Calculated properties

stannite-type Ag2ZnSnS4(110) with a cubic NaBr(100) overlayer / r2SCAN+rVV10 / work of interfacial separation: 0.202 J/m^2 / shortest interatomic distance across the interface: 2.72 Å / dipole potential step across the interface: -1.01 eV
Fm-3m ScSb(100) on P42/mnm SnO2(110) / r2SCAN+rVV10 (remark: this method failed a lab check: work of separation) / work of interfacial separation: 1.20 J/m^2
fluorite-type CaF2(110)–La(001) interface / r2SCAN+rVV10 (remark: this method failed a lab check: a work of adhesion's change between two substrates) / work of separation (WoS): 0.710 J/m^2 / adhesion energy Wad (capped at twice the metal's surface energy): 0.713 J/m^2 / contact angle (CA): 98.7 degrees
cubic ZnS(110) with a tetragonal MgF2(110) overlayer / r2SCAN+rVV10 / work of interfacial separation: 0.305 J/m^2 / shortest interatomic distance across the interface: 2.13 Å / dipole potential step across the interface: -0.277 eV
cubic CdTe(110) with a TiO2(110) [P4_2/mnm] overlayer / r2SCAN+rVV10 / work of interfacial separation: 0.563 J/m^2 / shortest interatomic distance across the interface: 2.36 Å / dipole potential step across the interface: 0.0919 eV
cubic GaN(110) with a cubic MnO(100) overlayer, lattice match 2 / r2SCAN+rVV10 / work of interfacial separation: 1.86 J/m^2 / shortest interatomic distance across the interface: 2.04 Å / dipole potential step across the interface: -1.52 eV
tetragonal AlInAs2(112) [zincblende (110)] with a B1 LiF(100) overlayer / r2SCAN+rVV10 / work of interfacial separation: 0.351 J/m^2 / shortest interatomic distance across the interface: 1.80 Å / dipole potential step across the interface: -1.99 eV
bixbyite Gd2O3(110) with a B1 KF(100) overlayer / r2SCAN+rVV10 / work of interfacial separation: 0.613 J/m^2 / shortest interatomic distance across the interface: 2.29 Å / dipole potential step across the interface: -1.27 eV